At the PBEsol level, PbFeSr2O6 (space group P21/c, no. 14) (remark: not the ground state) shows an average DOS within approximately ±0.4 eV of the Fermi level of 0.279 states/eV per atom, a spin polarization ratio near the Fermi energy of -46.35 % and a largest on-site spin moment of 2.454 μB.
At the r²SCAN+SOC level, a (11-20)-oriented surface of In3AgLa2 (space group P3m1, no. 156) (9.8 Å slab) shows an average DOS within approximately ±0.2 eV of the Fermi level of 0.722 states/eV per atom.
According to HSE06, CuPtTe4 (space group P2/m, no. 10) has an average DOS within approximately ±0.4 eV of the Fermi level of 0.411 states/eV per atom.
According to SCAN+rVV10, the (10-10) surface of kotulskite (PdTe) (space group P63/mmc) (14.4 Å film) has a WF of 4.90 eV.
At the r²SCAN level, the point defect Li_{Zn} in ordered SrMg0.5Zn0.5 (space group P4/mmm, no. 123) (Li doping level: 25%) shows an average DOS within approximately ±0.4 eV of the Fermi level of 0.801 states/eV per atom.
At the r²SCAN+rVV10 level, Nb2PdS2Se4 (space group C2/m, no. 12) shows a lattice parameter a of 12.37 Å, a unit-cell edge length b of 3.340 Å, a c-axis length of 10.17 Å, a ρ of 5.859 g/cm3, an average distance from each atom to its closest neighbor of 2.460 Å and an angle β between the conventional lattice vectors a and c of 114.9 deg.
At the r²SCAN level, the point defect v_{Se}^0 (next to 1 Ga, 2 Mn and 1 V) in VGaMn3Se8 (space group R3m, no. 160) (supercell size: 26 atoms) shows an average DOS within approximately ±0.4 eV of the Fermi level of 0.344 states/eV per atom, a spin polarization ratio near the Fermi energy of 98.65 %, a total spin magnetic moment of the cell of 26 μB and a largest on-site spin moment of 3.999 μB.
At the LDA level, δ-Al3FeSi2 (space group Pbcn, no. 60) (remark: doubtful: the average over energy may be far from the value at the Fermi level itself, and can even change the other way) shows an average DOS within approximately ±0.4 eV of the Fermi level of 0.254 states/eV per atom.
At the PBEsol level, the (001) surface of monoclinic CsSnCl3 (space group P21/c) (15.3 Å film) shows a surface energy per unit area of 0.06 J m-2.
At the r²SCAN level, FrHPo (space group Amm2) shows a lattice parameter a of 6.611 Å, a unit-cell edge length b of 6.406 Å, a c-axis length of 11.19 Å, a ρ of 6.070 g/cm3, an average distance from each atom to its closest neighbor of 2.466 Å and a smallest interatomic separation of 0.752 Å.
At the PET-OMat-S (machine-learned potential) level, InZnAsTe (space group R3m, no. 160) shows a GH of 23.21 GPa, a Hill-averaged Young's modulus of 59.24 GPa, an elastic stiffness coefficient c11 of 81.36 GPa, an elastic stiffness coefficient c12 of 29.64 GPa, an elastic stiffness coefficient c13 of 22.25 GPa and an elastic stiffness coefficient c33 of 86.49 GPa.
According to HSE06, the point defect In_{La}^0 in Al4InZn3La2 (space group P-4m2, no. 115) (pure-element reservoirs, 30-atom supercell) (remark: doubtful: it includes the strain energy of another functional's geometry) has a formation energy E_f of 3.70 eV.
At the HSEsol level, a (10-10)-oriented surface of GaRu3Sc4 (space group R-3m, no. 166) (6.5 Å slab) shows a WF of 3.57 eV.
At the PBEsol level, CaPtZn3 (space group Cmcm) shows a Debye characteristic temperature from elastic data of 194.0 K.
According to r²SCAN+D3(BJ)-ATM, perovskite YGaO3 (space group Pnma) has an orientationally averaged effective hole mass (harmonic average) of 1.217 m_0.
At the r²SCAN level, a (11-20)-oriented surface of AlInSc (space group P-6m2, no. 187) (9.3 Å slab) shows a surface energy per unit area of 0.96 J m-2.
At the PBEsol level, a (10-10)-oriented surface of AlNi3U2 (space group P63/mmc, no. 194) (8.9 Å slab) shows an average distance from each atom to its closest neighbor of 2.454 Å, a slab thickness d between the centres of the outermost atoms of 7.511 Å and a smallest interatomic separation of 2.367 Å.
According to r²SCAN, SnInZn (space group F-43m, no. 216) has a lattice parameter a of 6.614 Å.
According to vdW-DF3-opt1, AgZnCuY3 (space group I4/mmm, no. 139) has a calculated energy band gap of 0.00 eV.
At the HISS level, a 2D form of ordered In0.75Ga0.25Se0.75S0.25 (remark: doubtful) shows an EA of 3.98 eV.
According to HSE06, a (11-20)-oriented surface of GaCdAsS (space group R3m, no. 160) (4.0 Å slab) has a calculated energy band gap of 3.00 eV.
At the MACE-MPA-0 (machine-learned potential) level, a (010)-oriented surface of NiCoSi2 (space group Pmc21, no. 26) (11.5 Å slab) shows a surface energy per unit area of 2.96 J m-2.
According to r²SCAN, Ga2InMg9 (space group P4/mmm, no. 123) has an average DOS within approximately ±0.4 eV of the Fermi level of 0.372 states/eV per atom.
According to HISS, a (010)-oriented surface of ordered In0.2Ga0.4Al0.4P (space group Cm, no. 8) (7.8 Å slab) has an EA of 3.95 eV.
At the r²SCAN+D3(BJ)+SOC level, a (110)-oriented surface of Cu2YMg (space group Fm-3m, no. 225) (7.0 Å slab) (remark: doubtful) shows an average DOS within approximately ±0.2 eV of the Fermi level of 0.582 states/eV per atom.
At the LDA level, ZrTi2In5 (space group I4/mmm) (remark: doubtful: it includes the strain energy of another functional's geometry) shows a formation enthalpy of -0.28 eV per atom.
At the DD-RSH-CAM level, FeNa4O3 (space group Cc, no. 9) shows a calculated widest gap in the density of states around EF of 2.052 eV, a calculated HOMO-LUMO gap of 2.052 eV and a largest on-site spin moment of 3.712 μB.
At the HSE06 level, the point defect V_{Cl}^0 in Sb3O4Cl (space group P2/c, no. 13) (supercell size: 32 atoms) shows a calculated widest gap in the density of states around EF of 2.136 eV, a calculated HOMO-LUMO gap of 0.945 eV and a total spin magnetic moment of the cell of 1 μB.
At the HSE06 level, the point defect Pb_{In} in AlIn2Sc3N6 (space group P2/m, no. 10) (1 out of 4) (remark: doubtful: it includes the strain energy of another functional's geometry) shows a substitution energy E_sub of 2.85 eV.
According to LDA, the point defect Sb_{S} (site 1 of 6) in In2Na2SiS6 (space group Cc, no. 9) (1 out of 24) has a total spin magnetic moment of the cell of 1 μB and a largest on-site spin moment of 0.866 μB.
At the r²SCAN level, the point defect Cu_{Ir} (next to 4 Ir and 8 Ta) in Ir4WTa3 (space group Pmmm, no. 47) (1 out of 16) shows a substitution energy E_sub of 1.45 eV.
According to BEEF-vdW, a (10-11)-oriented surface of InZn2Ba4 (space group R-3m, no. 166) (14.6 Å slab) has an average DOS within approximately ±0.2 eV of the Fermi level of 1.018 states/eV per atom.